Computed values

| crystal | system | theory | remark | thermochemical threshold energy at 0 K [eV] |
|---|---|---|---|---|
| the gas-phase dissociative electron attachment e⁻ + HCOOH → HCO⁻ + OH | parent molecule: formic acid | PBE0-D3(BJ)//ωB97X-D3(BJ) | not checked against measurements | 4.40 |
| the gas-phase ion-pair formation e⁻ + AsOCl3 → AsCl3⁺ + O⁻ + e⁻ | - | ωB97M-V//ωB97X-D3(BJ) | not checked against measurements | 11.76 |
| gas-phase ion-pair formation e⁻ + AlBr3(thf) → AlBr3⁻ + THF⁺ + e⁻ | thf: tetrahydrofuran | B2GP-PLYP-D3(BJ)//ωB97X-D3(BJ) | not checked against measurements | 9.43 |
| gas-phase dissociative electron attachment e⁻ + AlMe3(NMe3) → AlMe2(NMe3)⁻ + CH3 | - | ωB97M-V//ωB97X-D3(BJ) | not checked against measurements | 3.62 |
| gas-phase ion-pair formation e⁻ + Ni(CO)(CNMe) → Ni(CNMe)⁻ + CO⁺ + e⁻ | CNMe: methyl isocyanide | PBE0-D3(BJ)//ωB97X-D3(BJ) | not checked against measurements; the double hybrid and the other functionals disagree | 15.89 |
| dissociative ionization of gaseous AlI by electron impact to give Al + I⁺ + 2 e⁻ | - | r2SCAN-D4//ωB97X-D3(BJ) | not checked against measurements | 14.04 |
| gas-phase dissociative ionization e⁻ + SiPhF2 → SiPhF + F⁺ + 2 e⁻ | - | r2SCAN-D4//ωB97X-D3(BJ) | not checked against measurements | 22.84 |
| gas-phase ion-pair formation e⁻ + AlMe2(nPr) → AlMe2⁺ + nPr⁻ + e⁻ | - | PBE0-D3(BJ)//ωB97X-D3(BJ) | not checked against measurements | 9.53 |
| gas-phase dissociative ionization e⁻ + AlBr3(thf) → AlBr3⁺ + THF + 2 e⁻ | thf: tetrahydrofuran | PBE0-D3(BJ)//ωB97X-D3(BJ) | not checked against measurements | 11.78 |